{"formula": "low-cristobalite SiO2(101) (single-silanol coverage: 4.9 nm⁻²)", "case": "band of the rock of CH3 bonded to Si (mixed with the antisymmetric Si-C stretch of CH3 bonded to Si; the 3rd highest in wavenumber of 3 such; 2 modes per cell) at the reacting site before the step O-SiMe3* + Si2Cl6 → O-Si(SiCl3)Cl2* + SiMe3Cl (earlier: SiMe3(NMe2) binds at O-H and loses NMe2 as HNMe2; SiCl3 = trichlorosilyl), 1.6 nm² surface cell", "xc": "PBEsol", "remark": "not checked against measurements; less sure, as it couples to atoms that were held", "out-of-plane IR intensity per cell [km/mol]": 0.0}
{"formula": "amorphous Si3N4 with 4.3 NH2/nm² and 4.3 NH/nm²", "case": "band of the Si-N stretch of NH2 bonded to Si (the lower in wavenumber of 2 such; one mode per cell) at the reacting site after the step N-H* + HfCl4 → N-HfCl3* + HCl, 1.2 nm² surface cell", "xc": "PBEsol", "remark": "not checked against measurements; one small patch, and a learned potential made the glass; the product may have lower forms", "out-of-plane IR intensity per cell [km/mol]": 16}
{"formula": "Si(001)-2×1 with adsorbed H on all spectator sites", "case": "band of the antisymmetric deformation of GeH3 bonded to Si (mixed with the antisymmetric deformation of GeH3 bonded to Sn; 2 modes per cell) at the reacting site after the step Ge2H6(g) → GeH3* + GeH3* (at the two atoms of one dimer (bare Si and bare Sn)), 2.4 nm² surface cell", "xc": "r²SCAN+rVV10", "remark": "not checked against measurements; the product may have lower forms", "out-of-plane IR intensity per cell [km/mol]": 1.2}
{"formula": "amorphous InGaZnO4 with 6.9 OH per nm²", "case": "band of the bend of OH bonded to two Zn (one mode per cell) at the reacting site before the step O-H* + SiH3(NiPr2) → O-SiH3* + HNiPr2, 1.2 nm² cell", "xc": "PBEsol", "remark": "not checked against measurements; one small patch, and a learned potential made the glass", "out-of-plane IR intensity per cell [km/mol]": 1.5}
{"formula": "clean Ir(111) surface", "case": "band of the bend of CH bonded to two C and Pt (mixed with the bend of CH bonded to two C and Ir; the 3rd highest in wavenumber of 4 such; 2 modes per cell) at the reacting site after the step Pt(MeCp)Me3 → Pt(MeCp)Me2* + Me*, 1.0 nm² surface cell", "xc": "r²SCAN+rVV10", "remark": "not checked against measurements; other bonds also changed, which the equation doesn't show; the product may have lower forms", "out-of-plane IR intensity per cell [km/mol]": 2.8}
{"formula": "OH-covered monoclinic HfO2(-111) (2.3 terminal OH nm⁻², 2.3 bridging OH nm⁻²)", "case": "band of the bend of OH bonded to two Hf (the higher in wavenumber of 2 such; 2 modes per cell) at the reacting site before the step O-H* + SiCl4 → O-SiCl3* + HCl, 1.3 nm² surface cell", "xc": "PBEsol", "remark": "not checked against measurements; rough, from few k-points", "IR intensity per cell summed over both in-plane directions [km/mol]": 220}